{"formula": "aragonite CaCO3", "sg": "Pnma", "case": "F on O's site, site 4c at 0.1 0.25 0.58", "xc": "r²SCAN with HSE06 band edges", "remark": "further charges may be stable", "ZPL position for electron capture by a center of charge 0 [eV]": 3.36, "lattice relaxation energy for electron capture by the 0 charge state [eV]": 2.95, "average vibrational quantum for electron capture by a centre of charge 0 [meV]": 77, "Huang–Rhys factor S (lower bound, electron capture, q = 0)": 38.4, "classical activation energy for non-radiative electron capture by a centre of charge 0 [eV]": 0.01}
{"formula": "rutile MgF2", "case": "interstitial fluorine (F(i))", "xc": "r²SCAN with HSE06 band edges", "ε(+/0) − E_v [eV]": 0.80, "E_c − ε(+/0) [eV]": 8.68, "ε(0/−) − E_v [eV]": 3.17, "E_c − ε(0/−) [eV]": 6.31}
{"formula": "YVxMn1−xO3 (x = 0.5)", "sg": "Pnma, no. 62", "case": "random alloy", "xc": "r²SCAN+U", "enthalpy of formation [eV/atom]": -3.2}
{"formula": "Sb8Se3S9", "sg": "P-1", "case": "Sb vacancy, site 2i at 0.14 0.82 0.53, in the growth that favours it most", "xc": "r²SCAN+rVV10 with HSE06 band edges", "charge-state +3 formation energy (E_F at the VB maximum) [eV]": -0.42, "charge-state +1 formation energy (E_F at the VB maximum) [eV]": 0.23, "charge-state -3 formation energy (E_F at the VB maximum) [eV]": 3.12}
{"formula": "low quartz (SiO2)", "case": "arsenic–hafnium defect pair (As(Si)–Hf(Si))", "xc": "PBE0", "remark": "As_Si–Hf_Si(-1) has rearranged away from the named sites; the host may rearrange around As_Si–Hf_Si(-1)", "E_bind (isolated defects minus complex) for As(Si) (q = -1) + Hf(Si) (q = 0) -> (As(Si)–Hf(Si)) (q = -1) [eV]": 1.17}
{"formula": "B2 ScRu(111)", "case": "terminated by a half-occupied layer of Ru, with Sc beneath", "xc": "r²SCAN", "vacuum work function [eV]": 3.8}
{"formula": "β-WSi2", "case": "arsenic on the silicon site (As(Si))", "xc": "r²SCAN with HSE06 band edges", "ε(+/0) − E_v [eV]": 0.44, "E_c − ε(+/0) [eV]": 0.00}
{"formula": "EuYbI4", "sg": "P2/m, no. 10", "xc": "HSE06", "computed monolayer band gap [eV]": 2.93}
{"formula": "ScPtSn(0001)", "sg": "P-62c, no. 190", "case": "Sc3Pt-terminated, with Pt beneath", "xc": "r²SCAN", "vacuum work function [eV]": 3.1}
{"formula": "Nb2CrB2(100)", "sg": "P4/mbm, no. 127", "case": "terminated by a half-occupied layer of Cr, with B beneath", "xc": "r²SCAN", "vacuum work function [eV]": 4.0}
{"formula": "CoBe5(110)", "sg": "F-43m, no. 216", "case": "terminated by 2 Be, with CoBe3 beneath", "xc": "r²SCAN", "vacuum work function [eV]": 4.3}
{"formula": "tetragonal GeO2", "case": "germanium vacancy (V(Ge))", "xc": "HSE06", "remark": "v_Ge(0) can rearrange into a lower defect; the host may rearrange around v_Ge(0); v_Ge can rearrange into a lower defect", "net spin moment at charge 0 [Bohr magnetons]": 2}
{"formula": "Li4NbO4(110)", "sg": "I4/m, no. 87", "case": "Li-terminated, with O beneath", "xc": "r²SCAN", "azimuthally averaged tensile surface stress [N/m]": -0.4}
{"formula": "monoclinic Ga2O3", "case": "fluorine–titanium defect pair (F(O)–Ti(Ga))", "xc": "HSE06", "ε(2+/+) − E_v [eV]": 2.87, "E_c − ε(2+/+) [eV]": 1.31}
{"formula": "Zn2SeS", "sg": "P3m1", "case": "neutral Se vacancy, Se-rich", "xc": "r²SCAN", "defect formation energy [eV]": 3.6}
{"formula": "Sr2FeReO6", "sg": "I4/m, no. 87", "xc": "r²SCAN", "computed energy gap E_g in the insulating spin channel [eV]": 2.22}
{"formula": "Al7BN8", "sg": "Cm, no. 8", "case": "europium on the aluminum site (Eu(Al)), 4b (0.34 0.24 0.17), allowed μ_i giving the lowest defect E_form", "xc": "r²SCAN with HSE06 band edges", "charge-state -3 formation energy (E_F at the VB maximum) [eV]": 16.56}
{"formula": "ordered CdTe0.75Se0.25", "sg": "Pmm2, no. 25", "case": "tellurium-on-selenium antisite defect (Te(Se)), defect formation energy minimized over growth conditions", "xc": "r²SCAN+rVV10 with HSE06 band edges", "defect formation energy E^f for a mid-gap Fermi level [eV]": -0.06}
{"formula": "Ti2VIr", "sg": "Ama2", "case": "(111) surface, ending in TiV over 2 Ti and, on the other side, ending in TiV over 2 Ir", "xc": "r²SCAN", "surface energy γ̄ (mean of top and bottom surfaces) [J m-2]": 2.46, "azimuthally averaged mean surface stress (tensile > 0) [N/m]": 0.4}
{"formula": "SrWxMo1−xO4 (x = 0.35)", "sg": "I41/a, no. 88", "case": "random alloy", "xc": "HSE06", "computed SOC-corrected band gap [eV]": 5.32, "computed bowing parameter b of the energy gap [eV]": 0.86}
{"formula": "BaGeTeO6", "sg": "P312, no. 149", "case": "nitrogen on the oxygen site (N(O)), defect formation energy minimized over growth conditions", "xc": "r²SCAN with HSE06 band edges", "defect formation energy E^f for a mid-gap Fermi level [eV]": 4.25}
{"formula": "Ce2PtIn8", "sg": "P4/mmm, no. 123", "case": "dilute Au solute", "xc": "r²SCAN", "remark": "it replaces Pt; with a chemical potential of -2.02 eV for the replaced atom", "enthalpy of dissolution of the solute from its elemental form [eV]": -0.83}
{"formula": "wurtzite ZnO", "sg": "P63mc", "case": "Al on Zn's site next to Li on Zn's site", "xc": "HSE06", "remark": "shallow levels aren't counted", "stable charge state for all Fermi levels in the gap [e]": 0}
{"formula": "cubic Y2O3", "case": "fluorine–germanium defect pair (F(O)–Ge(Y))", "xc": "HSE06", "remark": "some electrons of F_O–Ge_Y(-4) may be the host's own; the host may rearrange around F_O–Ge_Y(-4)", "net spin moment at charge -4 [Bohr magnetons]": 0}